{"compound": "ScTi3N4", "space_group": "Pm-3m", "method": "r²SCAN", "resistivity at 300 K of a square wire 8 nm wide in r2SCAN, with any correction for spin-orbit coupling [μΩ cm]": 24.9, "Drude lifetime of the electrons at 300 K in r2SCAN, with any correction for spin-orbit coupling [fs]": 5.6, "phonon-limited resistivity at 77 K by Ziman's formula in r2SCAN, with any correction for spin-orbit coupling [μΩ cm]": 1.53, "plasma energy in r2SCAN, with any correction for spin-orbit coupling [eV]": 6.80, "rise of the phonon-limited resistivity with temperature at 300 K [% per K]": 0.433, "ratio of the highest to the lowest resistivity by direction in r2SCAN, with any correction for spin-orbit coupling": 1.00}
{"compound": "orthorhombic Mn1 Rh1 Si1", "space_group": "Pnma", "method": "r²SCAN", "mean ε2 of the transitions between bands from 800 to 2500 nm": 25.4, "mean absorption of a small sphere in water from 700 to 1350 nm [μm² per μm³]": 4.6, "mean absorption of a small sphere in water from 400 to 700 nm [μm² per μm³]": 14.1}